Calculations on YMgB [Cmcm] with r²SCAN yield an average QTAIM atomic volume of Y of 17.6 Å^3, an average QTAIM atomic volume of Mg of 26.0 Å^3 and an average QTAIM atomic volume of B of 14.4 Å^3.
Calculations on the strontium palladium platinum germanide Sr$_{2}$Pd$_{3}$PtGe$_{4}$ [P$\bar{4}$m2] with r²SCAN yield a n(Pd 4d) per atom summed over filled states of 9.3, a mean energy of the filled palladium 4d states measured from the Fermi level of -3.55 eV, a n(Pt 5d) per atom summed over filled states of 9.0, a mean energy of the filled platinum 5d states measured from the Fermi level of -3.68 eV, a n(Ge 4s) per atom summed over filled states of 1.5 and a mean energy of the filled germanium 4s states measured from the Fermi level of -8.72 eV.
Calculations on Rb2GaAlSe4 [Fddd] with HSE06 yield a calculated lowest direct bandgap of 3.30 eV and a calculated SOC-corrected band gap of 3.30 eV.
Calculations on LaZnSnH [P4/nmm] with r²SCAN yield a magnitude of the Zn quadrupole coupling constant of 8.05 MHz, a highest-frequency Zn NQR line of 2.42 MHz, a zz component of the Sn electric-field-gradient tensor in its principal axis system of 4.35 ×10²¹ V/m², an asymmetry parameter of the electric field gradient at Sn of 0.00, a zz component of the H electric-field-gradient tensor in its principal axis system of -0.12 ×10²¹ V/m² and an asymmetry parameter of the electric field gradient at H of 0.00.